In0.0625Al0.875Ga0.0625As0.6875Sb0.3125/AlGaAs (Al fraction 0.9375) interface on a (001) In0.25Al0.75As substrate; HSE06+SOC; electron barrier from the first layer into the second: -0.145 eV; hole barrier from the first layer into the second: 0.418 eV; computed first layer's gap: 1.55 eV; computed second layer's gap: 1.82 eV
ZnTe/MgS0.125Se0.4375Te0.4375 interface on a (001) ZnTe substrate; HSE06+SOC; electron barrier from the first layer into the second: -0.137 eV; hole barrier from the first layer into the second: 1.01 eV; computed first layer's gap: 1.99 eV; computed second layer's gap: 2.86 eV
In0.0625Al0.375Ga0.5625Sb/In0.3125Ga0.6875Sb on InAs(001); HSE06+SOC; electron barrier from the first layer into the second: -0.426 eV; hole barrier from the first layer into the second: -0.249 eV; computed first layer's gap: 1.04 eV; computed second layer's gap: 0.362 eV
AlSb/Al0.0625Ga0.9375Sb on GaSb(001); HSE06+SOC; electron barrier from the first layer into the second: -0.401 eV; hole barrier from the first layer into the second: -0.415 eV; computed first layer's gap: 1.46 eV; computed second layer's gap: 0.640 eV
ZnO/MgZnO (Mg fraction 0.3125) interface on a (10−10) ZnO substrate; HSE06+SOC; electron barrier from the first layer into the second: 0.350 eV; computed first layer's gap: 2.47 eV; computed second layer's gap: 3.12 eV
In0.625Ga0.375As0.1875P0.8125/In0.25Al0.75As0.875P0.125 interface on a (001) InP substrate; HSE06+SOC; electron barrier from the first layer into the second: 0.425 eV; hole barrier from the first layer into the second: 0.0900 eV; computed first layer's gap: 1.19 eV; computed second layer's gap: 1.71 eV
β-(Al0.625Ga0.375)2O3/β-(Al0.75Ga0.25)2O3 interface on a (010) β-(Al0.625Ga0.375)2O3 substrate; a dielectric-dependent hybrid+SOC; electron barrier from the first layer into the second: 0.188 eV; computed first layer's gap: 6.74 eV; computed second layer's gap: 7.00 eV
GaAsP (P fraction 0.0625)/Al0.125Ga0.875As0.875P0.125 interface on a (001) GaAs substrate; HSE06+SOC; electron barrier from the first layer into the second: 0.0950 eV; hole barrier from the first layer into the second: 0.0895 eV; computed first layer's gap: 1.35 eV; computed second layer's gap: 1.54 eV